DFT results

CdHg3I8 [P-42m], neutral I vacancy (next to 1 Cd and 1 Hg), 24-atom cell by HSE06@PBE => computed gap between filled and empty levels 0.867 eV, net spin moment of the cell 1 μB, largest spin moment on one atom 0.218 μB
hexagonal graphite (carbon), neutral single vacancy (site 1 of 2), supercell of 48 atoms by vdW-DF-C09 => computed gap between filled and empty levels 0.000 eV
Bi4P2Te5Se [P3m1] by GGA-PBEsol => computed gap between filled and empty levels 0.000 eV
trigonal MoSSe [P3m1], bromine incorporated on the selenium sublattice (site 3 of 4), 25% Br-doped by GGA-PBE => computed gap between filled and empty levels 0.000 eV
GeSi2 [P-3m1], Bi substituting for Ge, under +1% of biaxial strain in the (0001) plane ({111} on the underlying cubic axes), 1 in 8 by LDA => computed gap between filled and empty levels 0.000 eV
trigonal In3GaTe2Se2 [P3m1], antimony incorporated on the selenium sublattice (next to 3 Ga), 1 of 8 replaced by HSE (remark: doubtful: the step to a band edge, which was taken from another method's bands, may not hold here) => computed gap between filled and empty levels 0.000 eV
In4GaAs5 [R3m], neutral In vacancy (site 2 of 4), 30-atom cell by GGA-PBEsol => computed gap between filled and empty levels 0.000 eV
germanium-III, neutral single vacancy (site 1 of 2), supercell of 24 atoms by GGA-PBE => computed gap between filled and empty levels 0.000 eV
2H-MoS2 [P63/mmc], P substituting for S, 25% P by PBE+D3(BJ) => computed gap between filled and empty levels 0.000 eV
chalcopyrite AgAlS2 [I-42d], Co substituting for Ag, 1 in 8 by LDA+U => computed gap between filled and empty levels 0.000 eV
trigonal Mo4S3Se5 [P3m1], neutral sulfur-site vacancy (site 3 of 3), supercell of 36 atoms by HSEsol => computed gap between filled and empty levels 0.243 eV
rhombohedral SnSi3 [R3m], neutral interstitial copper atom, supercell of 28 atoms by GGA-PBEsol => computed gap between filled and empty levels 0.000 eV
trigonal Al4TeSe2S [P3m1], bromine incorporated on the selenium sublattice (site 2 of 2), 1 of 8 replaced by PBEsol0 => computed gap between filled and empty levels 0.000 eV
trigonal WMoSSe3 [P3m1], niobium incorporated on the tungsten sublattice (next to 6 Se), 25% Nb-doped by PBE+D3(BJ) => computed gap between filled and empty levels 0.000 eV
triclinic Cd2Sn2GeO8 [P-1], vanadium incorporated on the tin sublattice, 1 of 4 replaced by HSE => computed gap between filled and empty levels 2.629 eV, net spin moment of the cell 0.999 μB, largest spin moment on one atom 1.020 μB
SnSi5Ge6 [P3m1], As substituting for Ge (site 1 of 6), 1 in 24 by GFN1-xTB (tight binding) => computed gap between filled and empty levels 0.000 eV